Within HSE06, Fr2AgSbCl6 [Fm-3m] is found to have a theoretical largest energy gap near the Fermi level of 2.330 eV and a theoretical energy gap between occupied and unoccupied states of 2.330 eV. K substituting for Rb in RbH3O2 [Cmc21] (1 in 6) was studied in GW (G0W0@HSE06), where its theoretical largest energy gap near the Fermi level equals 7.492 eV and its theoretical energy gap between occupied and unoccupied states equals 7.492 eV.